KICl2 (C2/c), (001) surface, 17.3 Å film / hybrid DFT (HSE06) / specific surface energy 0.06 J m-2
CoCu4Al5 (C2/m), (100) facet, 15.0 Å thick layer / DFT-LDA (remark: doubtful: it includes the strain energy of another functional's geometry) / specific surface energy 1.93 J m-2
LaCo2 (P6/mmm), (11-20) facet, 9.7 Å thick layer / AM05 (remark: doubtful: it includes the strain energy of another functional's geometry) / specific surface energy 1.85 J m-2
CdPbAsP (Cc), (010) facet, 8.6 Å thick layer / WC (remark: doubtful: it includes the strain energy of another functional's geometry) / specific surface energy 0.57 J m-2
D0a NbPt3, (100) facet, 4.6 Å thick layer / PET-MAD-S 1.6 (machine-learned potential) / specific surface energy 1.92 J m-2
Zr2Ni7 (C2/m), (001) surface, 17.9 Å film / DFT (PBEsol) / specific surface energy 2.46 J m-2
Cs2GeBr6 (Fm-3m), (110) facet, 7.5 Å thick layer / PET-OMat-S (machine-learned potential) / specific surface energy 0.06 J m-2
RuRh2Pt6 (C2/m), (010) facet, 3.9 Å thick layer / MACE-MPA-0 (machine-learned potential) / specific surface energy 2.10 J m-2
Y2Pd6B (R-3m), (0001) facet, 13.9 Å thick layer / HSE12s (remark: doubtful: it includes the strain energy of another functional's geometry) / specific surface energy 1.31 J m-2
Hf3Ni2Zn9 (Immm), (010) facet, 9.1 Å thick layer / DFT (PBEsol) / specific surface energy 1.63 J m-2
Zr2NiP2 (P6_3/mmc), (10-10) facet, 9.7 Å thick layer / DFT (r2SCAN) / specific surface energy 2.20 J m-2
Sr2LuNbO6 double perovskite, (010) facet, 11.6 Å thick layer / DFT (PBEsol) / specific surface energy 1.19 J m-2